| Formula | Space group | Functional | E_f [eV/atom] | observed |
|---|---|---|---|---|
| Na3AuS2 | R-3c | HSE06 hybrid DFT | -1.0 | - |
| cubic YScAl4 | F-43m | r2SCAN meta-GGA | -0.5 | - |
| cubic Rb2CuSbCl6 | Fm-3m | r2SCAN+rVV10 | -1.5 | - |
| Ca(OH)2 | P-3m1 | GGA-PBE | -1.9 | formation enthalpy = -986.09 kJ/mol (portlandite, 298 K) |
| monoclinic NaNiF4 | P2_1/c | r2SCAN+U | -2.3 | - |
| trigonal Y3C2Cl | P-3m1 | r2SCAN meta-GGA | -1.1 | - |
| orthorhombic KSiON | Pca2_1 | r2SCAN meta-GGA | -1.9 | - |
| hexagonal Ra3CoO5 | P6_3mc | r2SCAN+U | -2.2 | - |
| cubic Tc3AlC | Pm-3m | r2SCAN meta-GGA | 0.0 | - |
| cubic SrGeO3 | Pm-3m | r2SCAN meta-GGA | -2.4 | - |
| tetragonal YMnFeSi2 | I-4m2 | r2SCAN meta-GGA | -0.6 | - |
| orthorhombic LuThRu | Pnma | r2SCAN meta-GGA | -0.4 | - |
| tetragonal Ag2TiIn | I4/mmm | r2SCAN meta-GGA | 0.0 | - |
| monoclinic Rb3Lu2InO6 | Cm | HSE06 hybrid DFT | -2.3 | - |
| LiCd2 | Immm | r2SCAN meta-GGA | -0.2 | - |
| chalcopyrite AgAlSe2 | - | HSEsol | -0.8 | - |